Simulation summary

| Compound | System | Functional | Remark | ²⁷Al Fermi contact coupling A_iso [MHz] | ²⁷Al dipolar hyperfine coupling b (A∥ = a_iso + 2b) [MHz] |
|---|---|---|---|---|---|
| 2H-AlN | N-N pair (N_i–N_i), charge +1, spin 1/2, about C1 symmetry, nucleus: Al with 5 N at 1.78 to 2.28 Å, 2.28 Å from the atom with the most spin | DD-PBE0 on HSE06 geometries | the isotropic part lacks core polarization | 20.6 | 1.95 |